Calculations on CH3CHC adsorbed on the Mo (321) facet with rev-vdW-DF2 (remark: this method missed its lab check) yield a formation energy with CH4(g) and H2(g) as reference states of 1.56 eV. With optB88-vdW//rev-vdW-DF2, we obtain for CH2C(C)C(C)CH2 adsorbed on Ru(0001) precovered with 11.8 O per nm² (1.02 nm² cell) (remark: the same calculation in rev-vdW-DF2 missed its lab check on clean surfaces) a formation energy with CH4(g) and H2(g) as reference states of 7.76 eV and an E_ads − E_ads(clean surface), positive if weaker of 2.26 eV. With HSE06, we obtain for a self-trapped hole center in the peroxide configuration (q = +2) in a low-density (4.75 g/cm³) a-InGaZnO4 model (in a few-Å radius around an O site at the VB edge (original nearest neighbors Zn 1.87 Å, In 2.08 Å, In 2.10 Å), EF at the CB edge, perfect film as reference) (remark: a learned potential made the glass; not checked against measurements, and a related check on crystals missed; one site in one model) a charged-state formation energy (q = +2) of 3.72 eV. Calculations on CH3CNHCH adsorbed on Rh(111) with RPBE//rev-vdW-DF2 (remark: the same calculation in rev-vdW-DF2 missed its lab check) yield a formation energy (gas-phase references: CH4, NH3, H2) of 3.94 eV.